Q: What does r2SCAN+rVV10 give for a Si dopant on a Sb site in antimonselite (Sb2Se3) (on the 4c site with 5 Se neighbours at a mean 2.84 Å)?
A: The Bader charge of the Si atom in charge state +1 is 2.11 e and the Bader charge of the Si atom in charge state -1 is 0.89 e.

Task: estimate the LAK result for Si on Mo's site in a stack of amorphous Al2O3 between Mo(110) electrodes (in the electrode's outer plane at interface 1, at a site bonded to 3 Al + 10 Mo, 8.9×10¹³ per cm²) (remark: one site in one model; unstable Bader basins).
Answer: Bader partial charge of Si -1.04 e

Q: What does HSE06 give for substitutional Si on the Ti site in the TiN(001)/m-HfO2(010)/TiN(001) MIM stack, O-rich by 3.7 per nm² (in the electrode's outer plane at interface 1, at a site bonded to 5 N + 1 O, 9.4×10¹³ per cm²) (remark: one site in one model)?
A: The Bader partial charge of Si is 3.11 e.

Q: What does r2SCAN+rVV10 give for a Si dopant on an As site in As1 In1?
A: The Bader charge of the Si atom in charge state -1 is -0.44 e.

Task: estimate the r2SCAN+rVV10 result for a top Si atom (originally bonded to 4 O) carrying 1 hfac (the surface has 1 H on its O atoms) on amorphous SiO2 bearing 1.4 free OH groups per nm² (1.45 nm² cell) (remark: a state may be metastable; one patch of a glass that a learned potential made; the site is in a strained three-membered ring; the surface is metastable, as it has a lower form).
Answer: q_Bader(Si) 3.35 e, Q_Bader(ligands, total) -0.85 e, outward displacement of the Si atom -0.31 Å, shortest Si-surface bond distance, d_min 1.60 Å and remaining back-bond count of the Si atom to the surface 2

Q: What does r2SCAN+rVV10 give for a Si substitutional in trigonal Te (P3121)?
A: The Bader charge of the Si atom in charge state 0 is 0.42 e and the Bader charge of the Si atom in charge state -2 is 0.38 e.

Q: What does r2SCAN give for Si on Al's site in wurtzite AlN (P63mc)?
A: The Bader charge of the Si atom in charge state +1 is 3.15 e.

Q: What does r2SCAN give for a Si dopant on an O site in ordered Hf0.5Zr0.5O2 (P-1) (an ordered alloy, on the 2i site with 1 Hf + 2 Zr + 1 O neighbours at a mean 2.20 Å)?
A: The Bader charge of the Si atom in charge state +6 is 3.28 e, the Bader charge of the Si atom in charge state +4 is 1.95 e, the Bader charge of the Si atom in charge state +2 is 0.80 e, the Bader charge of the Si atom in charge state 0 is -0.22 e and the Bader charge of the Si atom in charge state -2 is -1.25 e.

Q: What does r2SCAN give for Si in an interstitial position in zinc-blende BP (F-43m)?
A: The Bader charge of the Si atom in charge state +2 is 1.63 e and the Bader charge of the Si atom in charge state 0 is 1.64 e.

Task: estimate the r2SCAN+rVV10 result for a Si dopant on a Se site in 2H-WSe2 (P63/mmc).
Answer: Bader charge of the Si atom in charge state 0 0.26 e, Bader charge of the Si atom in charge state -1 0.07 e and Bader charge of the Si atom in charge state -2 -0.05 e

Q: What does LAK give for Si on Mo's site in a stack of amorphous SiO2 between Mo(110) electrodes with 1.8 more O per nm² (in the electrode's outer plane at interface 1, at a site bonded to 6 Mo + 2 O, 8.9×10¹³ per cm²) (remark: one site in one model; includes another atom's leaving its site)?
A: The Bader partial charge of Si is -0.69 e.

Task: estimate the r2SCAN result for a Si dopant on a Ti site in anatase (TiO2) (remark: this charge state isn't settled).
Answer: Bader charge of the Si atom in charge state +4 3.34 e, Bader charge of the Si atom in charge state +3 3.33 e and Bader charge of the Si atom in charge state 0 3.34 e

Task: estimate the r2SCAN result for a Si dopant on an O site in rutile GeO2 (P42/mnm).
Answer: Bader charge of the Si atom in charge state +4 2.41 e and Bader charge of the Si atom in charge state +2 2.23 e

Task: estimate the r2SCAN+rVV10 result for Si in an interstitial position in 2H-MoS2 (P63/mmc) (remark: this charge state isn't settled).
Answer: Bader charge of the Si atom in charge state 0 1.45 e

Q: What does r2SCAN give for a Si dopant on a Ti site in tetragonal BaTiO3 (remark: the perfect host is probably unstable at 0 K)?
A: The Bader charge of the Si atom in charge state +2 is 3.32 e and the Bader charge of the Si atom in charge state 0 is 3.27 e.